First-principles data

Formula & Symmetry & Functional & Density of states within about 0.2 eV of the Fermi energy [states/eV per atom] \\
\hline
Hf2Ir & I4/mcm & revTPSS & 0.899 \\